First-principles data

scandium gallium aluminum nitride (ScGaAl$_2$N$_4$) (P3m1), (0001) biaxial strain, ε = -1% by DFT-PBEsol → electron effective mass 1.00 m_e
strontium lead titanium oxide (Sr$_2$PbTi$_3$O$_9$) (P4/mmm), (001) biaxial strain, ε = -1% by DFT-r2SCAN (remark: doubtful: the result may have an error that comes from the set-up or the analysis) → electron effective mass 0.64 m_e
CsLuC2O6 (C2/c), at 5 GPa by PBE+D3(BJ) → electron effective mass 1.34 m_e
scandium lutetium tantalum oxide (ScLuTa$_2$O$_8$) (P2), uniaxial strain ∥ [001]: +1.5% by DFT-PBE (remark: doubtful) → electron effective mass 2.20 m_e
potassium copper oxide (KCu$_7$O$_4$) (C2/m) by PBE+D3(BJ) → electron effective mass 1.12 m_e
indium gallium aluminum selenide (In$_2$GaAlSe$_6$) (Cm) by DFT-PBE → electron effective mass 0.14 m_e
KCuH$_2$O$_2$ (C2) by DFT-r2SCAN → electron effective mass 0.88 m_e
Pb3CdS4 (Pmmm) by rSCAN → electron effective mass 0.30 m_e
indium niobium oxide (InNbO$_4$) (Cmmm), (001) biaxial strain, ε = +2% by DFT (LDA) → electron effective mass 0.56 m_e
KLaHfTiO$_6$ (F$\bar{4}$3m), external pressure of 8 GPa by DFT-r2SCAN (remark: doubtful) → electron effective mass 0.63 m_e
aluminum indium oxide (AlIn$_3$O$_6$) (R3) by DFT-PBEsol → electron effective mass 0.20 m_e
cubic CsO4Cl (F-43m), +1% uniaxial strain along [110], other dimensions held by DFT-PBE → electron effective mass 0.57 m_e
thallium aluminum hydride (TlAlH$_4$) (I4/mcm) by DFT-r2SCAN (remark: doubtful: the gap is so narrow that the bands may be inverted) → electron effective mass 0.26 m_e
zinc hafnium oxide (ZnHfO$_3$) (R3c) by optB88-vdW → electron effective mass 0.40 m_e
TiO$_2$(B) by DFT-PBEsol → electron effective mass 1.99 m_e [experiment: TiO2 (anatase, I41/amd): electron mass = 1 m_e (smallest effective mass, slightly oxygen-deficient)]
CdCl2-type NiCl$_2$ (R$\bar{3}$m), -3% (0001) biaxial strain, out-of-plane dimension fixed by PBE+D3(BJ) (remark: doubtful) → electron effective mass 1.48 m_e
tin hafnium sulfide (Sn$_2$HfS$_6$) (P$\bar{3}$m1), (0001) biaxial strain, ε = -1% by DFT-PBEsol → electron effective mass 0.49 m_e
Ga$_2$Al$_2$SbPAs$_2$ (Aem2), (010) biaxial strain, ε = -3% by DFT-PBEsol (remark: doubtful: the gap is so narrow that the bands may be inverted) → electron effective mass 0.14 m_e
potassium bismuth titanium oxide (KBiTi$_2$O$_6$) (P4/mmm) by DFT-PBEsol (remark: doubtful) → electron effective mass 0.69 m_e
lead titanium tin oxide (Pb$_2$TiSnO$_6$) (P4/mmm) by DFT-PBEsol (remark: doubtful) → electron effective mass 0.73 m_e
scandium bismuth aluminum oxide (ScBiAl$_2$O$_6$) (P4/mmm) by DFT-PBEsol → electron effective mass 1.15 m_e
Ge$_2$N$_2$O (Cmc2$_1$), (001) biaxial strain, ε = +3% by mBJ → electron effective mass 0.34 m_e
tin platinum sulfide (SnPtS$_4$), nanosheet by SCAN → electron effective mass 0.53 m_e
ScSbSe$_2$Te, nanosheet by GLLB-SC → electron effective mass 0.18 m_e
w-BN (P63mc) by vdW-DF-cx → electron effective mass 0.41 m_e
strontium hafnium titanium oxide (Sr$_3$HfTi$_2$O$_9$) (Cmmm), +2% (001) biaxial strain, out-of-plane dimension fixed by DFT-PBEsol (remark: doubtful: the result may have an error that comes from the set-up or the analysis) → electron effective mass 0.64 m_e
ZrGeTe$_4$ (Cmc2$_1$) by DFT-PBE → electron effective mass 0.35 m_e
molybdenum tungsten oxide (MoWO$_6$) (P4mm), (110) biaxial strain, ε = -1.2% by WC (remark: doubtful: the gap is so narrow that the bands may be inverted) → electron effective mass 0.39 m_e
tetragonal HfO$_2$ by revPBE → electron effective mass 0.90 m_e
indium aluminum gallium selenide (InAl$_2$GaSe$_6$), nanosheet, under an in-plane biaxial strain of +2.4% by optB88-vdW → electron effective mass 0.20 m_e
magnesium tin oxide (MgSn$_3$O$_4$) (Cm) by DFT-r2SCAN → electron effective mass 0.64 m_e
GeSi$_4$C$_5$ (P3m1) by DFT-PBE → electron effective mass 0.37 m_e